Calculated properties

monoclinic HfO2, space group P21/c, doped with barium (3.12% of cation sites) and containing 1.56% compensating oxygen vacancies, clamped to the polar phase's (001) plane at +1% biaxial strain, in its own lowest orientation, one quasi-random Hf31BaO63 cell by r²SCAN+rVV10 → mean Bader charge on Ba atoms 1.53 e, mean Bader charge on Hf atoms 2.72 e, mean Bader charge on O atoms -1.36 e